DFT results

Q: What does DFT-r2SCAN give for crystalline HfTiN2 on top of a-HfSiO4, interfacial oxygen 2 nm⁻² (remark: a learned potential made the glass)?
A: The Φm,vac (separated metal slab) is 4.794 eV and the work of adhesion Wad for rigid separation is 2.987 J/m^2.

Task: estimate the DFT-r2SCAN result for crystalline Ti3ZrC4 on top of a-HfSiO4 (remark: a learned potential made the glass).
Answer: Φm,vac (separated metal slab) 4.205 eV and work of adhesion Wad for rigid separation 1.125 J/m^2